First-principles data

Crystal & Space group & System & Functional & Remark & γ_surf [J/m2] \\
\hline
TiMnCo4Ge2 & Amm2, orthorhombic & (1 0 0) surface plane & DFT-r2SCAN & - & 1.95 \\
CuGa2PS2 & I-4m2, tetragonal & (0 0 1) surface plane & r2SCAN+rVV10 & may be polar & 1.57 \\
As4Te4 & P21/c, monoclinic & (1 2 -1) surface plane & r2SCAN+rVV10 & - & 0.26 \\
Ni2SbTe & P-6m2 & (10-12) surface, no spin & DFT-r2SCAN & - & 0.69 \\
A15 Nb3Al & Pm-3n & (321) surface & DFT-r2SCAN & - & 2.27 \\
C26H26O2N10S14 & P-1, triclinic & (0 1 2) surface plane & r2SCAN+D4 & - & 0.14 \\
Sn2Ge & C2/m & (110) surface & DFT-r2SCAN & - & 0.76 \\
Hg2TeI2 & I-42d, tetragonal & (1 0 1) surface plane & r2SCAN+rVV10 & perhaps lowered by a distortion & 0.11 \\
GaSe & Iba2 & (010) surface & r2SCAN+rVV10 & - & 0.38 \\
W4Tc & R-3m, rhombohedral & (01-15) surface plane & DFT-r2SCAN & - & 3.32 \\
CaB2O4 & P21/c, monoclinic & (0 1 2) surface plane & DFT-r2SCAN & perhaps lowered by a distortion & 0.97 \\
ScPtZn2 & Pmmn, orthorhombic & (1 0 0) surface plane & DFT-r2SCAN & - & 1.38 \\